formula & symmetry & system & method & vibrational energy ħω of Ar in the fixed host (lower of two modes across the path) [meV] & vibrational energy ħω of Ar in the fixed host (higher of two modes across the path) [meV] \\
\hline
RhAl & Pm-3m & Ar migration by the interstitial mechanism, at the highest saddle for diffusion in three dimensions, Ar next to 4 Al and 2 Rh & r²SCAN & 38 & 54 \\